compound, symmetry, system, functional, remark, result
ligand exchange Hf(N(CH₃)₂)4 + SiH₂I₂ → Hf(N(CH₃)₂)3I + SiH₂IN(CH₃)₂ in the gas phase, -, -, ωB97X-D3(BJ), -, "activation entropy at 298 K and 1 bar (from separated reactants, singlet path) -223.5 J/(mol K); zero-point contribution to the activation enthalpy (from separated reactants, singlet path) 16.0 kJ/mol"
chd* → cyclo[CH₂CHCHCHCHCH]* + H* on the (110) facet of Mo precovered with 3.6 N(CH₃)₂ per square nanometre, -, "1.12 nm² cell, chd: 1,3-cyclohexadiene", rev-vdW-DF2, "this method missed its lab check on clean surfaces' barriers; the layer rearranges into a higher form than its reference, and a lower one may exist; any barrier to entering the layer is left out", energy of the transition state relative to the gas-phase reactant -0.95 eV
initially bare wurtzite ZnO(101̄0) after substituting 2 Br for each of 3.0 O per nm², -, 1.34 nm² cell, r²SCAN+rVV10, "a rebuilt layer, which a real surface needn't reach", number of broken back bonds in the cell 2
niobium(III) nitride, Fm3̄m, "in biaxial tension in (110), equal strains in the plane, free along its normal", RPBE, "in r2SCAN the structure is unstable, or nearly so, even before it's strained", mean in-plane true stress (at 24% biaxial strain) 51.4 GPa; mean in-plane true stress (at 26% biaxial strain) 51.9 GPa; mean in-plane true stress (at 28% biaxial strain) 51.7 GPa; mean in-plane true stress (at 30% biaxial strain) 51.3 GPa; mean in-plane true stress (at 32% biaxial strain) 50.7 GPa
the reaction Rh(acac)3* → Rh(CH3C(O)CHC(CH2)O)(acac)2* + H* on Rh(111) precovered with 23.5 B per nm², -, "1.57 nm² cell, acac: acetylacetonate", harmonic transition-state theory on rev-vdW-DF2, this method missed its lab check on clean surfaces' barriers; the surface itself rearranges; the layer rearranges into a lower form than its reference; the layer has a lower arrangement that the search missed; the search may have missed a lower arrangement of the layer, "log10 of the backward rate constant in s⁻¹ (300 °C, per site at unit coverages) -19.7"
dissociation of adsorbed SiH₂Cl₂ into adsorbed SiHCl₂ and H on CO-precovered Ni/Si-terminated NiSi(111) (8.6 CO/nm²), -, 1.16 nm² cell, harmonic transition-state theory on rev-vdW-DF2, "this method missed its lab check on clean surfaces' barriers; the barrier may be too high, as the path starts above the reactants' lowest state", "log10 of the reaction probability per collision from the gas (300 °C, if the layer doesn't block it) -13.1"
amorphous phase of GeS₂, -, "one CH4 molecule, at one cell's bottleneck, centred 2.38 Å from the nearest atom of the undisturbed glass, closest contact H to S 2.37 Å", rev-vdW-DF2 on r²SCAN+rVV10 geometries, "not checked against measurements; a learned potential made the glass; the top is approximate, as no saddle converged", "barrier to permeation (highest point of the easiest path through the glass, relative to the free gas) 0.85 eV; barrier to diffusion (highest point of the easiest path through the glass, relative to the lowest site) 1.04 eV"
bare (0001)-oriented titanium surface, -, "C atom (in C3H7Si; bonded to 2 H and Si, and to 3 Ti of the surface; one of 2 alike) of reacted SiMe3Cl (split into C3H7Si (on Ti), 2 × H (on Ti) and Cl (on Ti)), coverage 0.84 per nm²", r²SCAN ΔSCF on r²SCAN+rVV10 geometries, "its lab check passed, but had no case like this; other products may be lower", "core-level C 1s binding energy (from the Fermi level, calibrated to one measured line) 283.54 eV"
β-Ga₂O₃(010) slab with a fluorinated surface holding 11.6 F per nm², -, "ligand transfer F* + SiH2Cl2 → Cl* + SiH2FCl, which hands Cl to a top Ga atom (originally bonded to 3 F and 2 O), 1.37 nm² cell", r²SCAN+rVV10, "not checked against measurements; the ligand ends on another atom; the surface is metastable, as it has a lower form", reaction energy (from the most strongly bound state found to the separated products) 0.96 eV
the reaction N(CH3)2* → CH3NCH2* + H* on Si-terminated NbSi2(10-12) precovered with 5.9 N per nm², -, 1.53 nm² cell, harmonic transition-state theory on RPBE//rev-vdW-DF2, "the surface itself rearranges; the layer rearranges into a lower form than its reference; the layer has a lower arrangement that the search missed; the barrier may be too low, as DFT didn't follow the whole path", "log10 of the backward rate constant in s⁻¹ (300 °C, per site at unit coverages) 5.4"
atomic O adsorbed on Ru/Si-terminated CsCl-type RuSi(110) precovered with 12.3 O per nm², -, 0.97 nm² cell, rev-vdW-DF2, "this method missed its lab check on clean surfaces; the surface itself rearranges; the layer rearranges into a higher form than its reference, and a lower one may exist; the layer has a lower arrangement that the search missed; the search may have missed a lower arrangement of the layer; may include a further rebuilding of the surface", formation energy (against H2O(g) and H2(g)) -0.44 eV; change in adsorption energy from the clean surface (positive if weaker) -0.21 eV
"adsorbed atomic C on Si-terminated, (112)-oriented tetragonal WSi₂ predosed with Cl to a coverage of 4.8 × 10¹⁴ atoms/cm²", -, 1.24 nm² cell, RPBE//rev-vdW-DF2, the same calculation in rev-vdW-DF2 missed its lab check on clean surfaces; the surface itself rearranges, change in adsorption energy from the clean surface (positive if weaker) 0.28 eV